compound	space group	method	remark	energy of mixing from AuInTe4 and AgInTe4 in the C2/m structure [meV/atom]
AgAuIn2Te8	P-1	optB88-vdW	doubtful: it includes the strain energy of another functional's geometry	6.700